Computed values

Task: estimate the DFT (PBEsol) result for BaCaSn₂O₆ in P4/mmm, tetragonal.
Answer: D_calc 6.256 g/cm³, average nearest-neighbour interatomic distance 2.194 Å, unit-cell edge length a 4.079 Å, lattice parameter c 8.148 Å and ⟨d⟩ from the Sn site to its 6 NNs 2.039 Å

Q: What does DFT (PBE) give for Fe₈Co₅Pd₃ in Cmm2, orthorhombic (+3% biaxial (001) strain at constant perpendicular cell length)?
A: The calculated band gap is 0.00 eV.